monoclinic NbMoW2Te8 (No. 6) by PET-MAD-S 1.6 (machine-learned potential) (remark: doubtful: it includes the strain energy of another functional's geometry) -> mixing enthalpy with respect to Pm NbW3Te8 and Pm NbMo3Te8 1.467 meV atom⁻¹
monoclinic NbMo2WTe8 (No. 6) by r²SCAN+D3(BJ)-ATM (remark: doubtful: it includes the strain energy of another functional's geometry) -> mixing enthalpy with respect to Pm NbW3Te8 and Pm NbMo3Te8 -0.932 meV atom⁻¹